{"compound": "rhombohedral CuAu4Zn2Ge", "space_group": "R-3m", "method": "DFT (r2SCAN)", "E_f [eV/atom]": -0.04}
{"compound": "tetragonal HfRh4Ga3", "space_group": "P4/mmm", "method": "DFT (r2SCAN)", "E_f [eV/atom]": -0.85}